First-principles data

fully H-covered Ge(111) surface (one terminal H per first-layer Ge), band of the Ge-H stretch of GeH bonded to three Ge (9 modes per cell), in-plane cell area of 1.2 nm² / r²SCAN+rVV10 (remark: not checked against measurements) / IIR per cell (E ⊥ surface): 240 km/mol
a single Pt adatom at an A step (with a square microfacet) of Au(111) / transition-state theory on PBEsol with r²SCAN+rVV10's prefactor (remark: the same calculation in r2SCAN+rVV10 missed its lab check on barriers; the prefactor is assumed, and may be tenfold off; only a scale, as the barrier is under 3 kT) / exchange rate per path for step descent at 25 °C: 3e+11 s⁻¹ / exchange rate per path for step descent at 100 °C: 4.2e+11 s⁻¹ / exchange rate per path for step descent at 250 °C: 6.2e+11 s⁻¹ / exchange rate per path for step descent at 400 °C: 7.7e+11 s⁻¹
zb-Al0.75Sc0.25N:Zn,Hf with Zn on 2.08% and Hf on 2.08% of cation sites, fully relaxed Al34Sc12HfZnN48 supercell, one special quasi-random structure / r²SCAN+rVV10 / cell volume divided by the number of cation sites: 22.87 Å^3
(-111) facet of monoclinic HfO2 hydroxylated to 2.3 terminal and 2.3 bridging OH sites per nm², band of the bend of OH bonded to Hf (one mode per cell) at the reacting site before the step O-H* + AlEt3 → O-AlEt2* + C2H6, in-plane cell area of 1.3 nm² / rev-vdW-DF2 (remark: such values missed their lab check in r2SCAN+rVV10) / harm. freq.: 679 cm^-1
amorphous SiO2 between W(110) electrodes with 1.8 more O per nm², W atom (bonded to 2 O at 2.10 to 2.18 Å and 8 W at 2.66 to 3.21 Å; bonded to the added O; in the electrode's outer plane) at interstitial O (1.2 Å outside the electrode's outer plane) in a stack / LAK ΔSCF on r²SCAN geometries (remark: atoms' shifts narrowly missed their lab check; one small model of the interface; the stack has a lower, rebuilt form) / W 4f7/2 BE (vs. EF, calibrated to one measured line): 31.52 eV / ΔEB(W 4f) relative to the electrode-interior average without the defect: 0.34 eV
β-Si3N4(0001) with 6.0 NH2/nm² and 6.0 NH/nm², band of the antisymmetric N-H stretch of weakly hydrogen-bonded NH2 bonded to Si (one mode per cell) at the reacting site after the step N-H* + N-HfCl3* → (N)2HfCl2* + HCl (earlier: HfCl4 binds at N-H and loses Cl as HCl), in-plane cell area of 1.5 nm² / PBEsol (remark: not checked against measurements; another conformer than in r2SCAN+rVV10; the product may have lower forms) / IIR per cell (E ⊥ surface): 6.7 km/mol
extra O atom at an interstitial site near the amorphous Al2O3/amorphous InGa3Zn2O8 interface, 2.9 Å into the amorphous Al2O3 from interface 2, bonded to 4 Al at charge +2, bonded to 3 Al at charge -2, Fermi level at the VBM of amorphous InGa3Zn2O8, against O2 molecules / r²SCAN (remark: one site in one model; the defect moves or rebonds away from this site; its depth differs with its charge; not checked against measurements) / formation energy of the defect with charge q = -1: 1.90 eV
Al(N(CH3)2)F2 adsorbed on Al-terminated D0₂₃-ZrAl3(110) / rev-vdW-DF2 (remark: this method missed its lab check) / adsorption energy, with more negative values meaning stronger binding: -2.66 eV / formation energy relative to Al(s), CH4(g), NH3(g), HF(g) and H2(g): -3.65 eV